AuAg, (11-20) film, about 9 Å thick ({110} on the underlying cubic axes), with Hg for the outermost Ag | PBEsol | density of states within about 0.2 eV of the Fermi level: 0.316 states/eV per atom